First-principles data

| formula | space group | functional | remark | result |
|---|---|---|---|---|
| tetragonal AuGaSe₂ | I4̄2d, #122 | MS-PBEl | - | calculated energy band gap 0.00 eV |
| tetragonal Ba₄AsP | P4/mmm, #123 | MACE-MPA-0 (machine-learned potential) | without LO-TO splitting | highest Γ-point phonon frequency 157 cm-1 |
| cubic MgNiCuZn | F4̄3m, #216 | LDA | - | atomic volume 12.4 Å³ per atom |
| tetragonal Li₂SrTiO₄ | I4̄2m, #121 | sX-LDA | - | calculated minimum direct band gap 6.766 eV; harmonic mean of the directional hole effective masses 2.487 m0 |
| EuAgBi | P63mc | r2SCAN | without LO-TO splitting | highest Γ-point phonon frequency 123 cm-1 |
| rhombohedral CdHg₃S₃Te | R3m, #160 | Stillinger-Weber (force field) | - | bulk modulus K 59 GPa |
| trigonal TiTaSi₃C₅ | P3m1, #156 | SevenNet-0 (machine-learned potential) | - | bulk modulus K 194 GPa |
| orthorhombic CdBe₃Te₄ | Pmm2, #25 | PET-OMat-S (machine-learned potential) | without LO-TO splitting | highest Γ-point phonon frequency 490 cm-1 |
| γ-P3N5 | Imm2 | PET-OMat-S (machine-learned potential) | - | average κL at 300 K 71.35 W/(m·K); orientation-averaged phonon thermal conductivity at 300 K for isotopically pure material 71.49 W/(m·K) |
| monoclinic LaYSe₄ | C2/m, #12 | r2SCAN | - | E_form -1.87 eV per atom |
| AuPSe4 | P-1 | rVV10 | - | atomic volume 28.7 Å³ per atom |
| tetragonal MgLaZn₂Ga | I4̄m2, #119 | PET-OMat-S (machine-learned potential) | - | atomic volume 21.3 Å³ per atom |